First-principles data

| Compound | Symmetry | System | Theory | Remark | Effective E_f of the defect in stoichiometric material at low T [eV] |
|---|---|---|---|---|---|
| trigonal Al3 Cu2 | P-3m1 | V_Al, Al 2d site | r²SCAN + dilute-defect thermodynamics | not checked against measurements | 0.84 |
| tetragonal Al2 Cu1 | I4/mcm | Al_Cu | PBEsol + dilute-defect thermodynamics | not checked against measurements | 0.67 |
| RhAl | Pm-3m | Al on Rh's site | RPBE + dilute-defect thermodynamics | not checked against measurements | 2.79 |
| Al3Sc | Pm-3m | Sc vacancy | PBEsol + dilute-defect thermodynamics | not checked against measurements | 1.27 |